First-principles data

the reaction Al(acac)Cl* → AlCl* + acac* on Al-terminated Ni2Al3(10-11) (acac: acetylacetonate) was studied in r2SCAN+rVV10//rev-vdW-DF2 (remark: this method puts whole depositions too far uphill), where its reaction energy relative to isolated adsorbed species, without coadsorbate interactions equals 0.23 eV.
Within optB88-vdW//rev-vdW-DF2, the reaction CH3CH* → CH3* + CH* on Ir(100) (remark: not checked against measurements) is found to have a reaction energy relative to isolated adsorbed species, without coadsorbate interactions of -0.38 eV.
the process Al(Me-amd)(C2H5)2_ad → Al(Me-amd)(C2H5)_ad + C2H5_ad on the Al/Ru-terminated RuAl(110) slab (Me-amd: N,N'-dimethylacetamidinate) was studied in rev-vdW-DF2 (remark: this method puts whole depositions too far uphill), where its reaction energy relative to isolated adsorbed species, without coadsorbate interactions equals -0.37 eV.
Within HSE06-D3(BJ)//r2SCAN+rVV10, the etch step *TiF + *O + HF(g) + H2O(g) → *TiF-F + *O-H + H2O(g), where F is shared with Ti (HF splitting its H-F bond over TiF and O, with H2O as the proton's relay) on anatase TiO2(101), fluorinated, with 5.2 terminal F and 5.2 bridging F nm⁻² (at a site with one Ti that starts bonded to O at 1.86, O at 1.93, O at 1.93, O at 1.96, O at 2.00 and F at 1.98 Å, 1.16 nm² cell) (remark: not checked against measurements; an adsorbed atom ends beneath the surface) is found to have a reaction energy ΔE at the most favourable site found (isolated reactants to isolated products) of 0.61 eV.
Within RPBE//rev-vdW-DF2, the H-transfer step from adsorbed CH3 to the Rh(100) surface, CH3* → CH2* + H* (remark: not checked against measurements) is found to have a reaction energy relative to isolated adsorbed species, without coadsorbate interactions of -0.04 eV.
the reaction Si2H6* → SiH3SiH2* + H* on Si-terminated CoSi2(111) precovered with 2.7 Me-amd per nm² (1.49 nm² cell, Me-amd: N,N'-dimethylacetamidinate) was studied in rev-vdW-DF2 (remark: not checked against measurements; the layer rearranges into a lower form than its reference; the layer rearranges into a higher form than its reference, and a lower one may exist; the layer has a lower arrangement that the search missed), where its reaction energy relative to isolated adsorbed species, without coadsorbate interactions equals -0.38 eV.
Within HSE06-D3(BJ)//r2SCAN+rVV10, the etch step *AlF + *N + HF(g) + HF(g) → *AlF-F + *N-H + HF(g) (HF splitting its H-F bond over AlF and N, with a second HF as the proton's relay) on AlN(0001) with 3/4 ML F, relative to top-layer Al (reactant geometry around one N of the site: r(N-Al) = 1.91, 1.93, 1.94, 1.95 Å, in-plane cell area 1.00 nm²) (remark: not checked against measurements; other bonds change too; the polar slab has an unscreened field) is found to have an E(separated products) − E(separated reactants) of -1.32 eV.
Within r2SCAN on r2SCAN+rVV10 geometries, the reaction Si-O + HBr → Si-Br + H-O of one molecule with one Si-O bond in amorphous Hf2Si2O5N2 (at one 1.64 Å bond picked for a low transition state, with the attacked Si bonded to 4 O, and the leaving O to 2 Si at an angle of 135° to the bond) (remark: the same calculation in r2SCAN+rVV10 missed its lab check on reaction energies; a learned potential made the glass; other bonds change too; the search is unsure in glasses with a metal; the molecule splits at another bond first) is found to have a net reaction energy E_rxn (reference: molecule in vacuum and empty glass matrix, negative values favorable) of 1.40 eV.
Within optB88-vdW//rev-vdW-DF2, the surface reaction CH2C(CH2)NH* → CH2C(CH2)N* + H* over η2-CuAl(001) (Al/Cu termination, b < c < a setting) (remark: not checked against measurements) is found to have a reaction energy relative to isolated adsorbed species, without coadsorbate interactions of 0.29 eV.
The reaction Sr-O + HF → Sr-F + H-O of one molecule with one Sr-O bond in SrTiO3 glass (one reaction site selected for a low transition state, bond length 2.55 Å, 6 O on the attacked Sr, 1 Ti and 3 Sr on the leaving O, angles to that bond at O of 93°, 100° and 143°) was studied in PBE0-D3(BJ) on r2SCAN+rVV10 geometries (remark: the same calculation in r2SCAN+rVV10 missed its lab check on reaction energies; a learned potential made the glass; other bonds change too; the search is unsure in glasses with a metal; the molecule falls apart with no barrier; the attacked bond doesn't fully break), where its net reaction energy E_rxn (reference: molecule in vacuum and empty glass matrix, negative values favorable) equals -1.57 eV.
The reaction OH* + H2O2 → OOH* + H2O (surface group's replacement) on hydroxylated α-Al2O3(0001) (15.3 bridging OH nm⁻²) (in-plane supercell area of 1.37 nm²) was studied in rev-vdW-DF2//r2SCAN+rVV10 (remark: not checked against measurements; the product isn't quite the equation's), where its E(separated products) − E(separated reactants) equals 2.07 eV, its reaction energy from isolated reactants to adsorbed products (before desorption) equals 1.08 eV and its desorption energy of the gas-phase product equals 0.99 eV.
Within rev-vdW-DF2, the reaction Al(CH3)2Cl2* → Al(CH3)Cl2* + CH3* on Al-terminated NiAl(100) (remark: this method puts whole depositions too far uphill) is found to have a reaction energy relative to isolated adsorbed species, without coadsorbate interactions of -1.01 eV.